Calculated properties

hydroxylated α-Al2O3(0001), with 15.3 bridging OH per nm², F atom (bonded to P) of intact adsorbed PF5, coverage 0.73 per nm² | PBEsol ΔSCF on r2SCAN+rVV10 geometries (remark: its lab check passed, but had no case like this; at best metastable, as a reacted form is lower; a bond of the surface opens) | core-level F 1s binding energy (from the vacuum level of the adsorbate-free surface, calibrated to one measured line) 690.85 eV
silicon (100) surface in the 2×1 reconstruction with one fluorine atom bonded to each dimer atom, surface F atom (bonded to Si of the adsorbate; 0.5 Å above the adsorbate-free surface's top heavy atom) beside reacted SiHMe3 (split into C3H9FSi (with F from the slab, with no bond to the surface) and H (on Si)), at a coverage of 0.85/nm² | r2SCAN ΔSCF on r2SCAN+rVV10 geometries (remark: its lab check passed, but had no case like this; other products may be lower) | core-level F 1s binding energy (from the vacuum level of the adsorbate-free surface, calibrated to one measured line) 691.64 eV
fluorinated monoclinic ZrO2(001), with 7.5 bridging F per nm², surface F atom (bonded to 2 Zr; 0.6 Å below the surface's top heavy atom; one of 4 alike) | HSE06 ΔSCF on r2SCAN+rVV10 geometries (remark: its lab check passed, but had no case like this) | core-level F 1s binding energy (from the vacuum level, calibrated to one measured line) 691.13 eV
(2×2)-O_hcp/Ru(0001) at θ_O = 0.25, F atom (bonded to Ru of the surface) of intact adsorbed ClF3, at a coverage of 0.99/nm² | RPBE ΔSCF on r2SCAN+rVV10 geometries (remark: its lab check passed, but had no case like this; partly dissociated, with a bond stretched by over 18%; at best metastable, as a reacted form is lower) | core-level F 1s binding energy (from the Fermi level, calibrated to one measured line) 682.64 eV
amorphous InGaZnO4 surface with OH at an areal density of 6.9 nm⁻², F atom (bonded to W; accepting an H bond from O; one of 4 alike) of intact adsorbed WF6, at a coverage of 0.86/nm² | PBEsol ΔSCF on r2SCAN+rVV10 geometries (remark: its lab check passed, but had no case like this; one small patch, and a learned potential made the glass; the surface is metastable, as it has a lower form; a bond of the surface opens) | core-level F 1s binding energy (from the vacuum level of the adsorbate-free surface, calibrated to one measured line) 689.79 eV
amorphous HfO2 surface with OH at an areal density of 6.7 nm⁻², F atom (bonded to 2 Hf of the surface) of reacted ClF3 (split into ClF (with no bond to the surface) and 2 × F (on Hf)), at a coverage of 0.84/nm² | HSE06 ΔSCF on r2SCAN+rVV10 geometries (remark: its lab check passed, but had no case like this; one small patch, and a learned potential made the glass; other products may be lower) | core-level F 1s binding energy (from the vacuum level of the adsorbate-free surface, calibrated to one measured line) 688.84 eV
pristine TiN (100) facet, F atom (bonded to Ti of the surface) of adsorbed atomic F, at a coverage of 0.86/nm² | r2SCAN ΔSCF on r2SCAN+rVV10 geometries (remark: its lab check passed, but had no case like this) | core-level F 1s binding energy (from the Fermi level, calibrated to one measured line) 684.04 eV
gaseous molybdenum hexafluoride (MoF6), F atom (bonded to Mo; one of 6 alike), one molecule in free space | PBEsol ΔSCF on r2SCAN+rVV10 geometries (remark: its lab check passed, but lacked some of these elements) | core-level F 1s binding energy (from the vacuum level, calibrated to one measured line) 693.10 eV | core-level F 1s binding-energy shift (relative to F bonded to H in gaseous HF) -1.21 eV
Ir(111)-(2×2) with 0.25 ML of O in fcc sites, F atom (in a molecule with no bond to the surface; bonded to Cl; F-Cl 1.66 Å) of intact adsorbed ClF3, at a coverage of 0.98/nm² | r2SCAN ΔSCF on r2SCAN+rVV10 geometries (remark: its lab check passed, but had no case like this; partly dissociated, with a bond stretched by over 18%; at best metastable, as a reacted form is lower; a charge-transfer final state, so the main line may lie higher) | core-level F 1s binding energy (from the Fermi level, calibrated to one measured line) 683.86 eV
hydroxylated α-cristobalite SiO2(101) (single silanols, 4.9 OH/nm²), F atom (in C2F3O2; bonded to C; one of 3 alike) of the adsorbed product of the step OH* + CF3COOH → O2CCF3* + H2O, at a coverage of 0.61/nm² | HSE06 ΔSCF on r2SCAN+rVV10 geometries (remark: its lab check passed, but had no case like this; the product may have lower forms) | core-level F 1s binding energy (from the vacuum level of the adsorbate-free surface, calibrated to one measured line) 694.14 eV
0.5 ML O(3-fold hollow)/Mo(110)-(2×1), F atom (bonded to W; one of 4 alike) of intact adsorbed WF6, at a coverage of 0.89/nm² | RPBE ΔSCF on r2SCAN+rVV10 geometries (remark: its lab check passed, but had no case like this) | core-level F 1s binding energy (from the Fermi level, calibrated to one measured line) 684.33 eV
SiO2/4H-SiC (polar faces), added F atom (bonded to 1 C at 1.33 Å; 1.7 Å into the amorphous SiO2 from the interface at the Si face (0001) of 4H-SiC) at a C dangling bond (backed by three Si, a C adatom over a second-layer C) with added F (charge 0; 1.1 Å into the amorphous SiO2 from the interface at the Si face (0001) of 4H-SiC) in a stack | r2SCAN ΔSCF on HSE06 geometries (remark: atoms' shifts narrowly missed their lab check; one small model of the interface) | core-level F 1s binding energy (from the valence band maximum of 4H-SiC, calibrated to one measured line) 684.54 eV
gaseous zirconium tetrafluoride (ZrF4), F atom (bonded to Zr; one of 4 alike), one molecule in free space | RPBE ΔSCF on r2SCAN+rVV10 geometries (remark: its lab check passed, but lacked some of these elements) | core-level F 1s binding energy (from the vacuum level, calibrated to one measured line) 692.26 eV | core-level F 1s binding-energy shift (relative to F bonded to H in gaseous HF) -2.05 eV